1. Ba<sub>2</sub>LiOsO<sub>6</sub> [Fm-3m], +1.5% biaxial strain parallel to (111), zero out-of-plane strain: GGA-PBE total magnetic moment per atom 0.06 μ_B/atom
2. HfCrN2 [P-3m1]: AM05 total magnetic moment per atom 0.59 μ_B/atom
3. MnZnOTe [P3m1]: r²SCAN total magnetic moment per atom 1.25 μ_B/atom
4. LiTiTe<sub>2</sub> [P-3m1]: revPBE total magnetic moment per atom 0.17 μ_B/atom